| Crystal | Symmetry | Case | Method | Remark | DOS near EF (about ±0.4 eV) [states/eV per atom] |
|---|---|---|---|---|---|
| NiPdTaTe3 | - | neutral Pd-on-Ni antisite defect (PdNi) in a sheet, simulation box of 36 atoms | hybrid DFT (HSE06) | doubtful | 0.242 |
| Cu3Pt2 | C2/m | Zn substituting for Pt (ZnPt), 1-in-12 replacement | hybrid DFT (HSE06) | - | 0.313 |
| AlB2-type VB2 | P6/mmm | Mo substituting for V, 1 in 8 | MS-B86bl | - | 0.373 |
| L12 ZrAl3 | Pm-3m | - | DFT (r2SCAN) | - | 0.403 |